Simulation summary

According to v2-sregTM, a (110) film of Sr2MgAu (about 8 Å thick (on the ordered crystal's own axes), with Pt for the outermost Au) (remark: doubtful) has a density of states within about 0.2 eV of the Fermi level of 0.726 states/eV per atom.
According to r²SCAN, Sb replacing P in Fe₂P₂O₇ (No. 12) (1 in 6) (remark: doubtful: the run may have ended in a false, metastable or unconverged electronic or spin state) has a substitution energy of 3.79 eV.
According to r²SCAN, the (100) surface of HfTiCu3 (P4/nmm) (4.8 Å film) has a density of states within about 0.2 eV of the Fermi level of 0.974 states/eV per atom.
According to vdW-DF3-opt2, the neutral C interstitial in intermetallic SrZn (No. 62) (32-atom cell) has a density of states within about 0.4 eV of the Fermi level of 0.816 states/eV per atom.
According to PET-OMat-S (machine-learned potential), Hf5Fe4Pd (P4/mmm) has an energy of formation of -0.40 eV/atom.
At the GGA-PBEsol level, neutral Ca on the Pd site (5-fold site) in intermetallic Ca₂PtPd₃Ga₄ (No. 115) (30-atom cell, from the pure elements) shows a defect formation energy of 2.34 eV.
At the HSE level, the (101) surface of intermetallic Y₅Sn₃ (No. 140) (5.4 Å film) shows a density of states within about 0.2 eV of the Fermi level of 0.597 states/eV per atom.
According to BEEF-vdW, ThSi2-type YSi₂ (No. 141) has a density of states within about 0.4 eV of the Fermi level of 0.415 states/eV per atom.
At the r²SCAN level, Sc2O (P-3m1) shows a lattice constant a of 3.230 Å, a lattice constant c of 5.206 Å, a density of 3.739 g/cm³, a mean distance to the nearest neighbour of 2.246 Å and a shortest distance between two atoms of 2.246 Å.
According to HSE, Cd substituting for Zn in Ca2ZnGa4Al3 (P-4m2) (1 in 4) has a density of states within about 0.4 eV of the Fermi level of 0.177 states/eV per atom.
At the GGA-PBEsol level, tantalum niobium indium carbide (TaNbInC) (No. 187) shows a volume of 15.4 Å³/atom.
According to GGA-PBEsol, intermetallic Pt₆PdNi (No. 123) has a density of states within about 0.4 eV of the Fermi level of 1.463 states/eV per atom, a spin polarisation near the Fermi level of -17.17 % and a largest spin moment on one atom of 0.744 μB.